DFT results

compound	space group	method	remark	mixing enthalpy with respect to P42/mnm TiO2 and P42/mnm HfO2 [meV atom⁻¹]
ordered Hf0.75Ti0.25O2	Immm	LAK	doubtful: it includes the strain energy of another functional's geometry	16.97